Calculated properties

With r²SCAN, we obtain for C_Ga in GaSb (charge +1) a C displacement from the ideal lattice site of 0.00 Å.

Calculations on an In atom (bonded to 5 O at 2.02 to 2.27 Å) (the lower in coupling of 2 such) in amorphous In-Ga-Zn-O (In:Ga:Zn = 2:2:1) (defect-free, quenched sample 4) with r²SCAN with semicore states (remark: such values missed their lab check, which had only other elements; a learned potential made the glass) yield a QCC C_Q for In-115 of 157 MHz.

With r²SCAN+rVV10//rev-vdW-DF2, we obtain for the decomposition of surface-bound CH3CH(CH3)OH to surface-bound CH3C(CH3)OH and H on Rh(111) with 9.9 coadsorbed CO per nm² (1.01 nm² cell) (remark: the same calculation in rev-vdW-DF2 missed its lab check on clean surfaces' barriers; the barrier may be too low, as DFT didn't follow the whole path; any barrier to entering the layer is left out; the slab's lower magnetic state isn't used) a transition-state energy referenced to the vapour-phase reactant of -0.28 eV.

Calculations on the aqueous oxidation of the Ge-Ge bond of GeH2(GeH3)-GeH3 (a cluster model of germanium) by H2O2 with NH3 (3 further explicit waters, etchant at 1 mol/L, its parts already together, one-step oxidation) with PBE0-D3(BJ)/SMD//B3LYP-D4 (remark: this method missed its lab check; ωB97M-V's barriers for Ge and SiGe are far above those from measured etch rates) yield an activation free energy at 25 °C (largest rise from the reactants or any earlier minimum) of 133.4 kJ mol⁻¹ and a log₁₀(k_TST/s⁻¹) per bond (25 °C, [preassociated etchant] = 1 M) of -10.6.

With r²SCAN, we obtain for an O atom (bonded to 1 In and 2 Ga; 2.59 Å from the defect) at interstitial H (charge +1; as a hydroxyl; nearest metals Zn at 2.3 Å, Ga at 2.4 Å, In at 2.5 Å, In at 2.8 Å and Zn at 3.0 Å) in a-InGaZnO4 model prepared by cooling at 3 K/ps (remark: not checked against measurements; a learned potential made the glass; includes a lasting rearrangement of the glass; without the cell's charged background, about 0.2 eV higher per unit of positive charge; with the core hole its sign may differ) an initial-state chemical shift of the O 1s binding energy from its mean in the defect-free film of 0.00 eV and an O 1s binding energy shift in the initial-state approximation, relative to the same atom without the defect of -0.07 eV.

Calculations on V_O in hafnon (HfSiO4) (charge +1, spin 1/2, about Cs symmetry, nucleus: Si with 3 O at 1.61 Å, with the most spin) with HSE (remark: this charge is never the stable one) yield a Voronoi atomic spin population ρ of 0.533 electrons, a s-orbital spin population in the atom's PAW sphere of 0.058 electrons, a PAW-sphere p spin population of the atom of 0.114 electrons and a d contribution to the site's PAW-sphere spin magnetisation of 0.026 electrons.

Calculations on gaseous AlCl(NEtMe) (name: chloro(ethylmethylamido)aluminium) with binary-encounter-Bethe (BEB) theory on Hartree-Fock orbitals with an ωB97M-V threshold (remark: not checked against measurements) yield a total ionization cross section at an incident electron energy of 50 eV of 15.6 Å², a total ionization cross section at an incident electron energy of 70 eV of 16.3 Å², a total ionization cross section at an incident electron energy of 100 eV of 15.7 Å², a total ionization cross section at an incident electron energy of 200 eV of 12.2 Å², a total ionization cross section at an incident electron energy of 500 eV of 7.03 Å² and a total ionization cross section at an incident electron energy of 1000 eV of 4.23 Å².

With PBE0-D3(BJ)//ωB97X-D3(BJ), we obtain for the gas-phase dissociative electron attachment e⁻ + W(CO)4(CNMe) → W(CO)3(CNMe)⁻ + CO (CNMe: methyl isocyanide) (remark: not checked against measurements) a thermochemical onset at 0 K of 0.42 eV.

With harmonic transition-state theory on rev-vdW-DF2, we obtain for splitting of chemisorbed Mo(CO) into a molybdenum adatom and adsorbed CO on Mo(111) (remark: this method missed its lab check on barriers) a log10 of the rate constant of the forward reaction in s⁻¹ at 200 °C of 11.1, a log10 of the rate constant of the forward reaction in s⁻¹ at 300 °C of 11.3, a log10 of the rate constant of the forward reaction in s⁻¹ at 400 °C of 11.5 and a log10 of the reverse rate constant in s⁻¹ at 300 °C, per site at unit coverages of 9.0.

Calculations on an isolated pair of neutral F and Cd atoms (lowest electronic state found) with scalar-relativistic r²SCAN yield a HOMO energy at 1.1 Å of -2.42 eV, a HOMO energy at 1.2 Å of -3.36 eV, a HOMO energy at 1.3 Å of -4.10 eV, a HOMO energy at 1.4 Å of -4.61 eV, a HOMO energy at 1.5 Å of -4.99 eV and a HOMO energy at 1.6 Å of -5.28 eV.

With ωB97M-V/SMD//B3LYP-D4, we obtain for the aqueous cleavage of the Ga-O bond of Ga(OH)2(H2O)-OIn(OH)2(H2O) (a cluster model of an oxide of In, Ga, Zn or Sn, such as IGZO or ITO) by HF2⁻ (3 further explicit waters, etchant at 1 mol/L, a path on which the metal first binds the new group) (remark: this method missed its lab check; rough, as its top isn't a saddle; the metal has fewer neighbors than in many solids, so may react far more easily than its film; the metal may hold too few waters; ωB97M-V's barriers on metals are below measured ones; forms with a further bridge, which can be much lower, were left out) an activation free energy at 25 °C (largest rise from the reactants or any earlier minimum) of 20.1 kJ mol⁻¹ and a log₁₀(k_TST/s⁻¹) per bond (25 °C, [etchant] = 1 M) of 9.3.

With transition-state theory on rev-vdW-DF2//r²SCAN+rVV10, we obtain for the reaction AsH3(g) → AsH2* + H* (dissociative adsorption) at the two atoms of one dimer (bare Ge and bare Ge) on clean, fully strained Si0.5Ge0.5(001)-2×1, lattice-matched in plane to Si (strain −2.0%) (2.36 nm² cell) (remark: r2SCAN+rVV10 missed its lab check on barriers; one random arrangement of the alloy) a log₁₀ of the first-order rate constant for reaction from the adsorbed state, in s⁻¹, at 800 °C of 9.0 and a log₁₀ of the first-order rate constant for reaction from the adsorbed state, in s⁻¹, at 1000 °C of 9.6.